First-principles data

CuBS2 (space group #4) by DFT (r2SCAN) (remark: signs depend on the cell's orientation) → e14 component of the piezoelectric stress tensor 0.20 C/m2, e16 component of the piezoelectric stress tensor -0.11 C/m2, e21 component of the piezoelectric stress tensor 0.10 C/m2, e22 component of the piezoelectric stress tensor -0.29 C/m2, e23 component of the piezoelectric stress tensor -0.75 C/m2, e25 component of the piezoelectric stress tensor 0.34 C/m2
iodosodalite (Na4Al3Si3O12I) by DFT (r2SCAN) (remark: signs depend on the cell's orientation) → e14 component of the piezoelectric stress tensor 0.29 C/m2
MgAl4S7 (space group #31) by DFT (r2SCAN) (remark: signs depend on the cell's orientation) → e15 component of the piezoelectric stress tensor 0.37 C/m2, e24 component of the piezoelectric stress tensor 0.11 C/m2, e31 component of the piezoelectric stress tensor 0.27 C/m2, e32 component of the piezoelectric stress tensor 0.26 C/m2, e33 component of the piezoelectric stress tensor -0.04 C/m2
LaIrSbO6 (space group P312) by PBEsol+U (remark: signs depend on the cell's orientation) → e14 component of the piezoelectric stress tensor 0.14 C/m2, e22 component of the piezoelectric stress tensor -0.28 C/m2
GaPOS3 (space group #1) by DFT (r2SCAN) (remark: signs depend on the cell's orientation) → e11 component of the piezoelectric stress tensor 0.07 C/m2, e12 component of the piezoelectric stress tensor 0.09 C/m2, e13 component of the piezoelectric stress tensor 0.02 C/m2, e14 component of the piezoelectric stress tensor 0.03 C/m2, e15 component of the piezoelectric stress tensor -0.02 C/m2, e16 component of the piezoelectric stress tensor -0.01 C/m2
MnS3O9 (space group #9) by r2SCAN+U and HSE06 (remark: signs depend on the cell's orientation) → e11 component of the piezoelectric stress tensor 0.18 C/m2, e12 component of the piezoelectric stress tensor 0.14 C/m2, e13 component of the piezoelectric stress tensor -0.30 C/m2, e15 component of the piezoelectric stress tensor 0.03 C/m2, e24 component of the piezoelectric stress tensor -0.09 C/m2, e26 component of the piezoelectric stress tensor 0.23 C/m2
SrLa2HfO6 (space group #146) by DFT (r2SCAN) (remark: signs depend on the cell's orientation) → e11 component of the piezoelectric stress tensor -0.28 C/m2, e14 component of the piezoelectric stress tensor -0.03 C/m2, e15 component of the piezoelectric stress tensor -0.38 C/m2, e22 component of the piezoelectric stress tensor -0.10 C/m2, e31 component of the piezoelectric stress tensor -0.58 C/m2, e33 component of the piezoelectric stress tensor -1.30 C/m2
Ca7CuPt2O12 (space group C2) by r2SCAN and HSE06 (remark: signs depend on the cell's orientation) → e14 component of the piezoelectric stress tensor -0.09 C/m2, e16 component of the piezoelectric stress tensor -0.22 C/m2, e21 component of the piezoelectric stress tensor -0.21 C/m2, e22 component of the piezoelectric stress tensor -0.45 C/m2, e23 component of the piezoelectric stress tensor -0.22 C/m2, e25 component of the piezoelectric stress tensor -0.12 C/m2
SmFe3(BO3)4 (space group R32) by r2SCAN+U and HSE06 (remark: signs depend on the cell's orientation) → e11 component of the piezoelectric stress tensor -0.98 C/m2, e14 component of the piezoelectric stress tensor 0.35 C/m2
Nd3CuSnS7 (space group P63) by DFT (r2SCAN) (remark: signs depend on the cell's orientation) → e14 component of the piezoelectric stress tensor 0.04 C/m2, e15 component of the piezoelectric stress tensor 0.15 C/m2, e31 component of the piezoelectric stress tensor 0.23 C/m2, e33 component of the piezoelectric stress tensor -1.36 C/m2
In2S3 (diindium trisulfide) (space group #169) by r2SCAN+rVV10 and r2SCAN (remark: signs depend on the cell's orientation) → e14 component of the piezoelectric stress tensor -0.02 C/m2, e15 component of the piezoelectric stress tensor -0.04 C/m2, e31 component of the piezoelectric stress tensor 0.04 C/m2, e33 component of the piezoelectric stress tensor 0.37 C/m2
MgHg3S4 (space group P-43m) by r2SCAN+rVV10 and r2SCAN (remark: signs depend on the cell's orientation) → e14 component of the piezoelectric stress tensor 0.68 C/m2